DFT results

DFT (PBEsol) gives Ga₂SiGeO₆ (No. 157) a m_e* of 0.31 m_0.